DFT results

Calculations on the reaction dmpd* → CH3C(CH2)CC(CH2)CH3* + H* on Ru(10-11) (dmpd: 2,4-dimethylpentadienyl) with harmonic transition-state theory on rev-vdW-DF2 (remark: this method missed its lab check on barriers) yield a log10(k1/s⁻¹), forward step, T = 200 °C of 11.2, a log10(k1/s⁻¹), forward step, T = 300 °C of 11.5, a log10(k1/s⁻¹), forward step, T = 400 °C of 11.8 and a 300 °C reverse rate constant per site at unit coverages, log10(k/s⁻¹) of 6.5.
Calculations on the elementary step CH3CH2CH3* + * → CH3CH2CH2* + H* on Mo(111) with harmonic transition-state theory on optB88-vdW//rev-vdW-DF2 (remark: the same calculation in rev-vdW-DF2 missed its lab check on barriers) yield a log10(k1/s⁻¹), forward step, T = 200 °C of 7.0, a log10(k1/s⁻¹), forward step, T = 300 °C of 8.0, a log10(k1/s⁻¹), forward step, T = 400 °C of 8.6, a 300 °C reverse rate constant per site at unit coverages, log10(k/s⁻¹) of 4.7 and a log10 of the reaction probability per gas-surface collision at 300 °C of -3.8.